Q: What does ωB97M-V/SMD//B3LYP-D4 give for the first transition state in the aqueous oxidation of the Ge-Ge bond of Ge(OH)2F-GeH3 (a cluster model of germanium) by peracetic acid (3 further explicit waters, etchant at 1 mol/L, multistep oxidation; at this point: Ge-O forms and 2 H transfers)?
A: The Wiberg bond order between the central Ge and the leaving Ge is 0.90, the IAO charge on the central Ge atom is 1.36 e, the IAO partial charge of the leaving germanium atom is 0.28 e and the bond order (Wiberg) of the nascent Ge–O bond is 0.26.

Q: What does ωB97M-V/SMD//B3LYP-D4 give for water-solvated Ge(OH)F2-GeH3 (pre-attack state, target bond denoted by the dash)?
A: The Wiberg bond order between the central Ge and the leaving Ge is 0.90, the IAO charge on the central Ge atom is 1.45 e, the IAO partial charge of the leaving germanium atom is 0.33 e, the E_HOMO is -10.758 eV and the lowest virtual orbital energy εL (possibly a diffuse state) is 0.664 eV.